We ran harmonic transition-state theory on rev-vdW-DF2 on SiH3SiH2SiH2* → SiH2SiH2* + SiH3* on Si-terminated RhSi(011) (MnP-type, b < a < c) (remark: this method missed its lab check on barriers) and found that its lg(k_fwd/s⁻¹) at 200 °C is 6.8, its lg(k_fwd/s⁻¹) at 300 °C is 7.9, its lg(k_fwd/s⁻¹) at 400 °C is 8.7 and its log10 of the backward rate constant in site⁻¹ s⁻¹ at 300 °C and unit coverages is -0.1.
We ran LAK on r²SCAN geometries on a Ga atom (with a share of the trapped electrons; neighbours O at 1.87, 1.87 and 1.91 Å; nearest metal In at 2.67 Å; 1.76 Å from the defect) at an O vacancy (charge 0; the missing O was bonded to 1 In, 2 Ga and 1 Zn; nearest metals In at 1.4 Å, Ga at 1.8 Å, Zn at 2.5 Å, Ga at 2.5 Å and Ga at 3.5 Å) in a-In–Ga–Zn–O with cation ratio In:Ga:Zn = 1:2:1 (remark: such values missed their lab check; a learned potential made the glass) and found that its ⁷¹Ga C_Q is 14.4 MHz and its asymmetry parameter η of the electric field gradient tensor is 0.81.
We ran RPBE//rev-vdW-DF2 on the surface reaction SiHOC(CH3)(CHC(CH3)(O))_ads → acac_ads + SiH_ads on Mo(110) (acac: acetylacetonate) and found that its forward barrier E_a,fwd, referenced to the adsorbed reactant is 0.01 eV.
We ran DFT-r2SCAN on Ru self-diffusion along the (21-31) twin boundary in hcp Ru (remark: this method missed its lab check) and found that its total activation energy for diffusion along [-12-1-3] is 2.37 eV, its activation energy including any defect formation (in the plane, perpendicular to [-12-1-3]) is 2.37 eV and its activation energy difference relative to bulk diffusion, along the easiest direction is -2.90 eV.
When the reaction Cl* + H* → HCl(g) (recombinative desorption) at facing atoms of two dimer rows (Ge-Cl and Ge-H) on (001)-(2×1) surface of Si, clean away from the reaction site (surface cell area 2.36 nm²) is calculated with RPBE//r²SCAN+rVV10 (remark: r2SCAN+rVV10 missed its lab check on barriers; a state with two lone dangling bonds may have a lower, spin-polarized form), the reaction barrier is 1.12 eV, the reverse barrier from the adsorbed products is 0.19 eV and the overall energy barrier including desorption (largest rise from any state to a later one) is 1.12 eV.
When AlCl3 on bare (11-20)-oriented 4H-SiC (non-dissociative adsorption, θ = 0.93 nm⁻²) is calculated with rev-vdW-DF2//r²SCAN+rVV10 (remark: the same calculation in r2SCAN+rVV10 missed its lab check; counts from the monomer, though the vapour can be largely dimers), the ΔE_ads (negative means binding) is -3.37 eV.
When a surface Co atom (bonded to 7 Si, and to Ge of the adsorbate; 0.5 Å below the adsorbate-free surface's top heavy atom) beside reacted GeH4 (split into GeH2 (on Co and Si) and 2 × H (on Si)) on clean CoSi2(111) with the surface stacking sequence Si/Co/Si (adsorbed at an areal density of 0.91/nm²) is calculated with r²SCAN on r²SCAN+rVV10 geometries (remark: other products may be lower), the Bader charge on Co in the ground state is -1.06 e and the Bader charge of Co with the core hole (hole charge included) is -0.78 e.
When the etch step F2(g) → F (on a further Si) + F (on its neighbour Si and a further Si), with the surface's Si-Si parted (the first reaction of F2 near the Si-Si back bond of (*Si)2SiF2; once the site has reacted with 1 F2) on F-terminated Si(111) with one F per top-layer Si atom (surface unit cell of 1.15 nm²) is calculated with HSE06-D3(BJ)//r²SCAN+rVV10 (remark: not checked against measurements; an adsorbed atom starts beneath the surface), the adsorption energy before reaction (negative if bound) is -0.04 eV and the energy change from the separated reactants to the product is -5.33 eV.
We ran DD-r²SCAN on Re on the Si site (ReSi) in beta-silicon nitride (total spin moment of 0 μB in the -3 charge state and 1 μB in the -4 charge state) (remark: one charge is never the lowest (negative U); an unsure charge correction; such values missed their lab check) and found that its photoluminescence linewidth at 0 K for recombination of a valence-band hole with the defect in charge state -4 is 0.49 eV.
When atomic C adlayer on Si-terminated Mo5Si3(110) (1.01 nm² surface supercell) is calculated with RPBE//rev-vdW-DF2 (remark: not checked against measurements), the average formation energy per adsorbate with respect to CH4 and H2 gases, 1.0 adsorbates/nm² is 2.44 eV.
We ran RPBE ΔSCF on r²SCAN+rVV10 geometries on a surface Ni atom (bonded to H and 5 Si, and to Si of the adsorbate; 0.2 Å above the adsorbate-free surface's top heavy atom) beside intact adsorbed trisilylamine on clean NiSi(010) (Pnma setting, b the shortest axis) (adsorbed at an areal density of 0.89/nm²) (remark: its lab check passed, but had no case like this; the thin slab distorts; the surface is metastable, as it has a lower form; partly dissociated, with a bond stretched by over 18%; at best metastable, as a reacted form is lower) and found that its Ni 2p3/2 relative binding energy (substrate line set to zero) is -0.54 eV.
We ran B2GP-PLYP-D3(BJ)//ωB97X-D3(BJ) on the gas-phase ion-pair formation e⁻ + SiMe3Et → SiMe3⁺ + C2H5⁻ + e⁻ (remark: not checked against measurements) and found that its E_th (thermochemical, 0 K) is 10.18 eV.
We ran r²SCAN+SOC on indium tantalum sulfide (InTaS2) (P6_3/mmc) (r2SCAN-relaxed structure) (remark: without dispersion, so weakly bound layers or chains may lie too far apart) and found that its v_F (Fermi-surface average) is 5.01 ×10⁵ m/s.
We ran one-shot HSE06 on r²SCAN+rVV10 orbitals and geometries on a polar o-phase (Pca21) ZrO2 (111) film with 8 layers of metal ions and vacuum on both sides (polar axis [001], no adsorbates) (remark: not checked against measurements; the k-mesh can miss a band edge) and found that its E_vac − E_CBM(bulk) at the positive polar face is 1.28 eV and its electron affinity of the P− face measured from the bulk E_C is 3.84 eV.
When gaseous RhF2Cl⁺ (quartet, cation of: chlorodifluororhodium) is calculated with PBE0-D3(BJ)//ωB97X-D3(BJ) (remark: the doublet is spin-contaminated, so the true gap may differ much), the doublet–quartet electronic energy gap (E_D − E_Q) is 0.38 eV.
When an O atom (bonded to 2 In, 1 Ga and 1 Zn at 1.88 to 2.39 Å) in amorphous In-Ga-Zn oxide (In:Ga:Zn = 2:1:1) (defect-free, quenched sample 6) is calculated with r²SCAN with semicore states (remark: such values missed their lab check; a learned potential made the glass), the ¹⁷O quadrupolar coupling constant C_Q is -3.03 MHz.
When a surface Hf atom (bonded to 6 O, and to O of the adsorbate; 3.2 Å below the adsorbate-free surface's top heavy atom) beside intact adsorbed HCOOH on a-HfO2 with OH coverage of 6.7 nm⁻² (adsorbed at an areal density of 0.84/nm²) is calculated with HSE06 ΔSCF on r²SCAN+rVV10 geometries (remark: its lab check passed, but had no case like this; one small patch, and a learned potential made the glass; at best metastable, as a reacted form is lower; less sure for a transition metal in a compound), the Hf 4f7/2 relative binding energy (substrate line set to zero) is 0.43 eV.
When the reaction [CHO2]* + HfCp(NMe2)3 → NMe2* + [CHO2]Hf(C5H5)(NMe2)2 (HfCp(NMe2)3 = (cyclopentadienyl)tris(dimethylamido)hafnium) at a full inhibitor layer of HCOOH (bound by HCOOH + OH* → CHO2* + H2O; 4.1 per nm²), less one molecule per cell, on amorphous SiO2 with 4.1 OH per nm² (1.45 nm² cell) is calculated with optB88-vdW//r²SCAN+rVV10 (remark: not checked against measurements; one patch of a glass that a learned potential made; the separated products may be too high; the slab has a lower form), the reaction energy from the separated reactants to the separated products is -0.77 eV.
We ran LAK on r²SCAN geometries on SnO2 (P42/mnm) at a substitutional Ta doping level of 5.7×10²⁰/cm³ (2.08% of Sn positions) (non-SOC calculation, ordered array of neutral impurities, host at its undoped r2SCAN lattice constants) (remark: not checked against measurements) and found that its ratio of free-electron concentration to dopant concentration is 1.
When an O atom (bonded to 2 In, 1 Ga and 1 Zn; 3.55 Å from the defect) at interstitial H (charge +1; as a hydroxyl; nearest metals Ga at 2.5 Å, Zn at 2.6 Å, Zn at 2.7 Å, In at 2.7 Å and Zn at 3.1 Å) in amorphous InGaZnO4 is calculated with LAK on r²SCAN geometries (remark: such values missed their lab check; a learned potential made the glass), the ¹⁷O quadrupolar coupling constant C_Q is 3.60 MHz.
When tetragonal (P42/nmc) HfO2:Ca with Ca at a cation-site fraction of 9.38% and compensating V_O at an O-site fraction of 4.69% (σ = 0, single SQS configuration, Hf29Ca3O61) is calculated with r²SCAN+rVV10 (remark: not checked against measurements; the tetragonal cell is distorted, and is tetragonal only on average; nearer to cubic than to tetragonal), the shortest cell edge in the pseudocubic setting is 5.093 Å, the b_pc (a_pc ≤ b_pc ≤ c_pc) is 5.103 Å and the largest pseudocubic lattice parameter is 5.108 Å.
We ran ωB97M-V/SMD//B3LYP-D4 on the splitting of the Ge-Ge bond by aqueous F⁻ in the GeH(OH)2-GeH3 cluster representing germanium (3 additional explicit water molecules, 1 M etchant, associative mechanism) (remark: this method missed its lab check) and found that its ΔG(TS4) vs. separated reactants (H transfer, 25 °C) is 114.5 kJ/mol and its ΔG of the product complex vs. separated reactants (25 °C) is 22.4 kJ/mol.
We ran r²SCAN on r²SCAN+rVV10 geometries on a Nb atom (in Cl4Nb; bonded to 4 Cl, and to 3 O of the surface) of reacted NbCl5 (split into Cl4Nb (on Al and O) and Cl (on Al)) on clean (0001) face of Al2O3 in the alpha phase (adsorbed at an areal density of 0.73/nm²) (remark: other products may be lower; less sure, as electrons probably drifted into a level that the hole pulls down) and found that its Bader charge of Nb with the core hole (hole charge included) is 2.23 e and its adsorbate's uptake of Bader electrons in response to core ionisation (overstates the charge transfer) is 0.60.
When O3 adsorbed on freestanding graphene (non-dissociative adsorption, θ = 0.77 nm⁻²) is calculated with r²SCAN+rVV10, the energy cost of deforming the surface to its adsorbed geometry is 0.00 eV, the adsorbate contribution to the deformation energy is 0.03 eV, the interaction energy of the deformed adsorbate and surface is -0.41 eV, the nonlocal dispersion contribution to the adsorption energy is -0.12 eV, the adsorption ΔZPE is 0.01 eV and the maximum harmonic frequency of the adsorbate is 1126 cm-1.
We ran transition-state theory on optB88-vdW//r²SCAN+rVV10 (no better than guessing on published processes) on the initial uptake of tricarbonyl(trimethylenemethane)ruthenium after the inhibitor (dimethylamino)trimethylsilane (100 Pa; a full layer wherever it stays) on bare Ru(0001) versus amorphous SiO2 with 4.1 Si-CH3 per nm² (precursor partial pressure 10 Pa) (remark: r2SCAN+rVV10 missed its lab check on sticking probabilities; first steps on ideal surfaces, not a film's selectivity; one patch of a glass that a learned potential made; the slab may have a lower form; this approach missed its lab check on selectivity; uptake on Ru(0001) is rough; uptake on methylated SiO2 may be too low) and found that its log10 of the uptake rate on Ru(0001) over that on methylated SiO2 (150 °C) is 1.3, its log10 of the uptake rate on Ru(0001) over that on methylated SiO2 (250 °C) is 0.3 and its log10 of the uptake rate on Ru(0001) over that on methylated SiO2 (350 °C) is -0.3.
We ran optB88-vdW//rev-vdW-DF2 on the reaction SiBr* + H* → HBr* + Si* on Si/Ti-terminated C54-TiSi2(131) (axes a < b < c) (remark: not checked against measurements) and found that its reaction energy at infinite separation of the adsorbed species is 0.79 eV.
When the gas-phase reaction e + MoF2Cl2 → MoF2Cl + Cl⁺ + 2e is calculated with r²SCAN-D4//ωB97X-D3(BJ) (remark: not checked against measurements), the E_th (thermochemical, 0 K) is 16.60 eV.
When a Si atom (bonded to 3 Cl, and to N of the surface) of intact adsorbed Si2Cl6 on bare TiN(100) (coverage 0.86 per nm²) is calculated with r²SCAN ΔSCF on r²SCAN+rVV10 geometries (remark: its lab check passed, but had no case like this; partly dissociated, with a bond stretched by over 18%), the Si 2p3/2 binding energy (referenced to the Fermi level, calibrated to one measured line) is 100.87 eV.
We ran LAK on half-Heusler MgCuBi (F-43m) (r2SCAN structure) and found that its v_F (Fermi-surface average) is 8.15 ×10⁵ m/s.
We ran ωB97M-V with measured sublimation enthalpies and rev-vdW-DF2's formation energy of the solid on the reaction 3 Ni(acac)2(g) + AlCl3(g) + 9/2 H2(g) → Ni3Al(s) + 6 CH3CCC(CH3)O(g) + 3 HCl(g) + 6 H2O(g) (acac: acetylacetonate) (remark: this method missed its lab check) and found that its heat of reaction at 298 K (ΔH) is 11.03 eV.
We ran DFT-PBEsol on zinc blende Al0.67Sc0.33N with Lu on 12.5% of the cation sites (stress-free, one quasi-random Al26Sc16Lu6N48 cell) (remark: not checked against measurements) and found that its cell length a is 4.618 Å.
We ran DFT-PBEsol on Bi2Ge3Te6 (R3m) (r2SCAN structure) (remark: without dispersion, so weakly bound layers or chains may lie too far apart; it has a gap, or nearly one, in some functional, so may be no metal) and found that its v_F (Fermi-surface average) is 3.49 ×10⁵ m/s.